monoclinic Ga2O3, gallium-site gold, charge -1, spin 1/2, on the Ga site with 6 O at a mean 2.00 Å, about C1 symmetry, nucleus: O with 3 Ga at 1.85 to 2.05 Å and 1 Au at 2.25 Å, 2.25 Å from the atom with the most spin | HSE | PAW-sphere p spin population of the atom: 0.076 electrons
HfZrO4 (Pc), defect pair of hafnium-site tungsten and an interstitial hydrogen atom, polar orthorhombic phase, Hf and Zr in alternate (001) planes, charge -2, spin 1/2, about C1 symmetry, nucleus: O with 2 Zr at 2.11 to 2.26 Å, 1 Hf at 2.27 Å and 1 W at 2.29 Å, 2.29 Å from the atom with the most spin | HSE | PAW-sphere p spin population of the atom: 0.006 electrons